Computed values

intermetallic Sr₄Pt₂Pd [R-3m] was studied in HSE06 hybrid DFT, where its ΔEf equals -0.72 eV/atom.